{"formula": "beta-silicon nitride", "sg": "P63/m", "case": "substitutional vanadium impurity at the Si site, charge 0, spin 1/2, about Cs symmetry, nucleus: Si with 4 N at 1.72 to 1.74 Å, 3.05 Å from the atom with the most spin, mean of 2 alike", "xc": "DFT-HSE06", "remark": "the isotropic part lacks core polarization", "eigenvalue of A(²⁹Si) closest to zero [MHz]": -18.7, "²⁹Si principal hyperfine coupling constant (intermediate in magnitude) [MHz]": -19.0, "²⁹Si principal hyperfine coupling constant of largest magnitude [MHz]": -22.3}
{"formula": "H interstitial in amorphous In-Ga-Sn-O (In:Ga:Sn = 4:1:1)", "case": "realization no. 6 of the 155-atom cell", "xc": "HSE06 (relaxed in HSE06)", "remark": "a learned potential made the glass; not checked against measurements; the RPA puts such levels lower in energy", "(+1/-1) CTL below the CBM (minimum-energy site for each charge, hydridic H only at -1) [eV]": -1.38, "E_CBM − ε(+1/-1), each charge state in its own ground-state site [eV]": -0.76}